Mo (molybdenum) (Im$\bar{3}$m), interstitial carbon atom paired with a substitutional chlorine atom on the molybdenum site, 108-site supercell
functional: DFT-r2SCAN
C–Cl distance in the lowest-energy configuration found: 2.39 Å